Simulation summary

r²SCAN+D3(BJ) predicts that C7H5P (#7) ([010] axis strained uniaxially by -0.5%) (remark: doubtful) has a directional harmonic mean hole mass ⟨1/mh*⟩⁻¹ of 2.693 m_e.